{"formula": "AlVBO4", "sg": "Pnma", "xc": "r²SCAN+U", "maximum local moment m_max [μ_B]": 2.25, "μ0M [T]": 0.00, "magnetic energy difference ΔE = E_other − EFM (lowest-energy other order) [meV per magnetic atom]": -20}
{"formula": "tetragonal intermetallic LaHf₄Mo₂", "sg": "No. 129", "xc": "DFT-r2SCAN", "remark": "the magnetic order is undecided", "maximum local moment m_max [μ_B]": 0.38, "μ0M [T]": 0.05, "absolute value of the spin polarization at EF [%]": 7, "magnetic energy difference ΔE = E_other − EFM (lowest-energy other order) [meV per magnetic atom]": 0.0}
{"formula": "hexagonal lanthanum magnesium nickel oxide La₂MgNiO₅", "sg": "No. 187", "xc": "r²SCAN+U", "maximum local moment m_max [μ_B]": 1.43, "μ0M [T]": 0.00, "magnetic energy difference ΔE = E_other − EFM (lowest-energy other order) [meV per magnetic atom]": -3}
{"formula": "orthorhombic lead scandium osmium oxide Pb₂ScOsO₆", "sg": "No. 46", "xc": "DFT-r2SCAN", "maximum local moment m_max [μ_B]": 0.79, "μ0M [T]": 0.00, "absolute value of the spin polarization at EF [%]": 0.00}